At the ωB97X-D3(BJ) level, gaseous AsMe2(OtBu)⁻ (doublet, anion of: (tert-butoxy)dimethylarsine) (remark: the ion is at best metastable) shows a distance from the arsenic centre to a ligand carbon atom of 1.963 angstrom, an internuclear separation R(As–O) of 2.498 angstrom, a θ(C–As–C) of 96 degrees, a θ_min(C–As–O) of 79 degrees and a largest C–As–O bond angle of 84 degrees.